- O vacancy in a-InGaZnO4 (quench rate 3 K/ps), mean over O sites bonded to 2 Ga + 2 Zn: r2SCAN (remark: a learned potential made the glass; not checked against measurements) relative site energy versus the average O site (q = +2) -0.18 eV